wurtzite gallium mononitride (#186), complex formed by Ge at the Ga position and Mn at the Ga position, charge +1, spin 2, about C1 symmetry, nucleus: Ga with 4 N at 1.93 to 1.98 Å, 3.18 Å from the atom with the most spin | r²SCAN on HSE06 geometries (remark: the isotropic part lacks core polarization; in a test radical the isotropic part was over 25% off the all-electron value) | A<sub>iso</sub>(⁶⁹Ga): 21.1 MHz | dipolar hyperfine coupling T(⁶⁹Ga) (A∥ = A<sub>iso</sub> + 2T): 1.04 MHz